First-principles data

## Rb2BaThSe4 (P2/m)
r2SCAN results
formation energy: -1.97 eV/atom

## Al4NP3 (Amm2)
PET-MAD-S 1.6 (machine-learned potential) results
formation energy: -0.72 eV/atom